* a-InGaZnO4 (cooling rate 3 K/ps), O atom (bonded to 2 In and 2 Zn at 2.02 to 2.19 Å), no defects, quench #2: r²SCAN with semicore states (remark: such values missed their lab check; a learned potential made the glass) ¹⁷O C_Q -2.90 MHz